Simulation summary

B2GP-PLYP-D3(BJ)//ωB97X-D3(BJ) run on gas-phase ion-pair formation e⁻ + Mo(cod)(CO)4 → Mo(cod)(CO)3⁻ + CO⁺ + e⁻, cod: 1,5-cyclooctadiene (remark: not checked against measurements) finished: thermochemical threshold energy at 0 K = 14.22 eV
CCSD(T)//ωB97X-D3(BJ) run on gas-phase dissociative electron attachment e⁻ + GaEtCl → GaEt + Cl⁻ (remark: not checked against measurements) finished: thermochemical threshold energy at 0 K = -0.57 eV
r2SCAN-D4//ωB97X-D3(BJ) run on gas-phase dissociative electron attachment e⁻ + NMe2Pr → (CH3)2NCHCH2CH3⁻ + H, parent molecule: N,N-dimethylpropylamine (remark: not checked against measurements) finished: thermochemical threshold energy at 0 K = 4.01 eV
r2SCAN-D4//ωB97X-D3(BJ) run on gas-phase dissociative electron attachment e⁻ + SnCl2(py) → SnCl(py)⁻ + Cl, py: pyridine (remark: not checked against measurements; a ground state's spin is unsure) finished: thermochemical threshold energy at 0 K = 3.06 eV
r2SCAN-D4//ωB97X-D3(BJ) run on electron-impact cracking of SiF2Cl2 gas to SiFCl2⁺ + F + 2e⁻ (remark: not checked against measurements) finished: thermochemical threshold energy at 0 K = 14.86 eV
PBE0-D3(BJ)//ωB97X-D3(BJ) run on gas-phase dissociative electron attachment e⁻ + SbEtCl2 → SbEtCl + Cl⁻ (remark: not checked against measurements) finished: thermochemical threshold energy at 0 K = -0.05 eV
ωB97M-V//ωB97X-D3(BJ) run on the gas-phase ion-pair formation e⁻ + AlCl2(OMe) → AlCl2⁻ + OCH3⁺ (rearranged) + e⁻ (remark: not checked against measurements) finished: thermochemical threshold energy at 0 K = 9.59 eV
ωB97M-V//ωB97X-D3(BJ) run on gas-phase dissociative ionization e⁻ + MgH(OEt) → Mg(OEt)⁺ + H + 2 e⁻ (remark: not checked against measurements) finished: thermochemical threshold energy at 0 K = 10.27 eV